r2SCAN+rVV10 predicts that La on Hf's site in 1T-HfS2 (P-3m1) has a minimum La–S interatomic distance in charge state +3 of 2.69 Å, a displacement of La from the lattice site in charge state +3 of 2.45 Å, a minimum La–S interatomic distance in charge state -1 of 2.70 Å and a displacement of La from the lattice site in charge state -1 of 0.62 Å.